With PW6B95-D3(BJ)//ωB97X-D3(BJ), we obtain for SiH(CH3)3 + HCOOH → Si(CH3)3(OCHO) + H2 (gas-phase protonolysis) a ΔrH(298 K) of -96.9 kJ/mol.

Calculations on the gas-phase reaction AsH2(NH2) → AsH + NH3 with CCSD(T)//PBE0-D3(BJ) (remark: not checked against measurements) yield a ΔH_rxn at 298 K of 105.9 kJ/mol.

Calculations on the gas-phase oxidative addition Pt(CH3)2(CO) + H2 → PtH2(CH3)2(CO) with ωB97M-V//ωB97X-D3(BJ) (remark: this method missed its lab check on transition metals' reaction enthalpies; a species has a lower, rearranged form; strong spin-orbit coupling is left out; a species is a high-lying triplet, not what would really form) yield a ΔrH(298 K) of 180.7 kJ/mol, a Gibbs free energy change for the reaction at 100 °C and 1 bar of 217.4 kJ/mol, a Gibbs free energy change for the reaction at 200 °C and 1 bar of 227.8 kJ/mol, a Gibbs free energy change for the reaction at 300 °C and 1 bar of 238.3 kJ/mol and a Gibbs free energy change for the reaction at 400 °C and 1 bar of 248.7 kJ/mol.

Calculations on the gas-phase reaction Hf(N(CH3)2)4 → Hf(CH3NCH2)(N(CH3)2)2 + HN(CH3)2 with optB88-vdW//PBE0-D3(BJ) (remark: not checked against measurements) yield a ΔrH(298 K) of 254.2 kJ/mol.

With PW6B95-D3(BJ)//ωB97X-D3(BJ), we obtain for the gas-phase reaction MoF6 + cyclo[CH2SiH2CH2SiH2] → Mo(CH2SiH2CH2SiH2F)F5 (second reactant: a molecular model of a carbosilane ring of two Si; surface modeled: a low-k organosilicate) (remark: not checked against measurements) a ΔrH(298 K) of -113.1 kJ/mol.

Calculations on the gas-phase reaction Al(CH3CH(CH2)CH3)2(hfac) → Al(CH3CH(CH2)CH3)2 + hfac (hfac: hexafluoroacetylacetonate) with PBE0-D3(BJ) (remark: not checked against measurements) yield a ΔrH(298 K) of 565.8 kJ/mol and an entropy change of the reaction at 298 K and 1 bar of 231 J/(mol K).

With r2SCAN+rVV10//PBE0-D3(BJ), we obtain for the gas-phase reaction SiCl3OH → SiCl3O + H (remark: not checked against measurements) a ΔrH(298 K) of 492.0 kJ/mol.

Calculations on the gas-phase reaction AsEt3 → AsHEt2 + C2H4 with CCSD(T)//PBE0-D3(BJ) (remark: not checked against measurements) yield a ΔH_rxn at 298 K of 108.0 kJ/mol.

With PBE0-D3(BJ), we obtain for the gas-phase reaction ZnH(NEtMe) → ZnH2 + MeN=CHMe (remark: not checked against measurements) a ΔH_rxn at 298 K of 99.5 kJ/mol and a ΔrS(298 K, 1 bar) of 139 J/(mol K).

Calculations on the gas-phase reaction Mo(NEtMe)6 + NH3 → Mo(NH2)(NEtMe)5 + HNEtMe with PBE0-D3(BJ) (remark: not checked against measurements) yield a ΔH_rxn at 298 K of -1.3 kJ/mol and a ΔrS(298 K, 1 bar) of 55 J/(mol K).

With PBE0-D3(BJ), we obtain for the gas-phase reaction WHCl3 → WCl2 + HCl (remark: not checked against measurements; a ground state's spin is unsure) a ΔH_rxn at 298 K of 271.5 kJ/mol and a ΔrS(298 K, 1 bar) of 145 J/(mol K).

Calculations on the gas-phase reaction Al(NiPr2)3 → AlH(NiPr2)2 + iPrN=CMe2 with ωB97M(2)//PBE0-D3(BJ) (remark: not checked against measurements) yield a ΔH_rxn at 298 K of 125.4 kJ/mol.

Calculations on the gas-phase reaction Rh2Cl2(CO)4 → Rh2Cl2(CO)3 + CO with RPBE//PBE0-D3(BJ) (remark: not checked against measurements) yield a ΔrH(298 K) of 199.4 kJ/mol.

With ωB97M(2)//PBE0-D3(BJ), we obtain for the gas-phase reaction CH3CH(CH3)NH2 → CH3CHCH2 + NH3 (remark: not checked against measurements) a ΔrH(298 K) of 64.8 kJ/mol.

Calculations on the gas-phase abstraction Pt(MeCp)(CH3)3 + NH2 → Pt(cyclo[C(CH2)CHCHCHCH])(CH3)3 + NH3 with ωB97M-V//ωB97X-D3(BJ) (remark: this method missed its lab check on transition metals' reaction enthalpies) yield a ΔrH(298 K) of -60.1 kJ/mol, a Gibbs free energy change for the reaction at 100 °C and 1 bar of -58.2 kJ/mol, a Gibbs free energy change for the reaction at 200 °C and 1 bar of -58.3 kJ/mol, a Gibbs free energy change for the reaction at 300 °C and 1 bar of -58.5 kJ/mol and a Gibbs free energy change for the reaction at 400 °C and 1 bar of -58.9 kJ/mol.

With ωB97M(2)//PBE0-D3(BJ), we obtain for the gas-phase reaction Ru(acac)2(CO)2 + H2 → RuH(acac)(CO)2 + Hacac (acac: acetylacetonato) (remark: not checked against measurements) a ΔH_rxn at 298 K of 70.0 kJ/mol.

Calculations on the gas-phase reaction Se(OtBu)2 + H2O → Se(OH)(OtBu) + tBuOH with CCSD(T)//PBE0-D3(BJ) (remark: not checked against measurements) yield a ΔH_rxn at 298 K of 19.7 kJ/mol.

Calculations on the gas-phase oxidative addition Rh(MeCp) + HCl → RhH(MeCp)Cl with r2SCAN-D4//ωB97X-D3(BJ) (remark: the same calculation in ωB97M-V missed its lab check on transition metals' reaction enthalpies) yield a ΔrH(298 K) of -243.5 kJ/mol.

Calculations on the gas-phase oxidative addition Ru(cymene) + H2O → RuH(cymene)(OH) (cymene: p-cymene) with ωB97M-V//ωB97X-D3(BJ) (ωB97X-V for some structures) (remark: this method missed its lab check on transition metals' reaction enthalpies) yield a ΔrH(298 K) of -158.1 kJ/mol, a Gibbs free energy change for the reaction at 100 °C and 1 bar of -94.1 kJ/mol, a Gibbs free energy change for the reaction at 200 °C and 1 bar of -76.5 kJ/mol, a Gibbs free energy change for the reaction at 300 °C and 1 bar of -59.0 kJ/mol and a Gibbs free energy change for the reaction at 400 °C and 1 bar of -41.6 kJ/mol.

With r2SCAN-D4//PBE0-D3(BJ), we obtain for the gas-phase reaction cyclo[CH(CH2CH3)CH2CH2CH2CH2CH2] → cyclo[CH(CH2CH3)CH2CH2CH2CHCH] + H2 (remark: not checked against measurements) a ΔrH(298 K) of 122.8 kJ/mol.

Calculations on the gas-phase reaction CF3CHCHC(CF3)O → CF2CCHC(CF3)O + HF with r2SCAN-D4//PBE0-D3(BJ) (remark: not checked against measurements) yield a ΔrH(298 K) of 190.0 kJ/mol.

With ωB97M-V//PBE0-D3(BJ), we obtain for the gas-phase reaction SnCl3(StBu) → SnCl3(SH) + Me2C=CH2 (remark: not checked against measurements) a ΔH_rxn at 298 K of 83.2 kJ/mol, a reaction free energy at 298 K and 1 bar of 26 kJ/mol, a reaction free energy at 500 K and 1 bar of -15 kJ/mol and a reaction free energy at 700 K and 1 bar of -55 kJ/mol.

Calculations on the gas-phase reaction SiMe3Cl + H2O → SiMe3(OH) + HCl with ωB97M-V//PBE0-D3(BJ) in PySCF yield a ΔH_rxn at 298 K of 10.6 kJ/mol.

With optB88-vdW//PBE0-D3(BJ), we obtain for the gas-phase reaction SiH2Cl2 → SiCl2 + H2 (remark: not checked against measurements) a ΔrH(298 K) of 122.7 kJ/mol.

With ωB97M(2)//PBE0-D3(BJ), we obtain for the gas-phase reaction AlF2I → AlF2 + I (remark: not checked against measurements) a ΔrH(298 K) of 331.8 kJ/mol.

With CCSD(T)//ωB97X-D3(BJ), we obtain for SiCl4 + HI → SiCl3I + HCl (gas-phase protonolysis) a ΔrH(298 K) of 18.4 kJ/mol.

With PBE0-D3(BJ)//ωB97X-D3(BJ), we obtain for gas-phase ligand exchange between WF6 and AlH(CH3)2 to form WHF5 and Al(CH3)2F (remark: not checked against measurements) a ΔrH(298 K) of -21.7 kJ/mol.

With optB88-vdW//PBE0-D3(BJ), we obtain for the gas-phase reaction Al(N(CH3)2)2(dmap) → Al(CH3N(CH2)CH2CH(CH3)O)(N(CH3)2) + HN(CH3)2 (dmap: 1-dimethylamino-2-propoxide) (remark: not checked against measurements) a ΔrH(298 K) of 188.9 kJ/mol.

Calculations on gas-phase ligand exchange between CrO2Cl2 and Zn(C2H5)2 to form CrO2(C2H5)Cl and Zn(C2H5)Cl with CCSD(T)//ωB97X-D3(BJ) (remark: not checked against measurements; a species has a lower, rearranged form) yield a ΔrH(298 K) of -108.1 kJ/mol.

With ωB97M-V//ωB97X-D3(BJ), we obtain for the gas-phase ligand exchange TaI5 + Al(C2H5)3 → Ta(C2H5)I4 + Al(C2H5)2I (remark: not checked against measurements) a ΔrH(298 K) of -58.1 kJ/mol, a Gibbs free energy change for the reaction at 100 °C and 1 bar of -62.5 kJ/mol, a Gibbs free energy change for the reaction at 200 °C and 1 bar of -64.2 kJ/mol, a Gibbs free energy change for the reaction at 300 °C and 1 bar of -65.9 kJ/mol and a Gibbs free energy change for the reaction at 400 °C and 1 bar of -67.7 kJ/mol.

With CCSD(T)//ωB97X-D3(BJ), we obtain for the addition reaction MoO2F2 + SiH2Cl2 → MoO(SiH2ClO)ClF2 in the gas phase (remark: not checked against measurements) a ΔrH(298 K) of -39.3 kJ/mol.

Calculations on the gas-phase reaction Ru(C6H6)(chd) → Ru(chd) + C6H6 (chd: 1,3-cyclohexadiene) with optB88-vdW//PBE0-D3(BJ) (remark: not checked against measurements) yield a ΔrH(298 K) of 290.0 kJ/mol.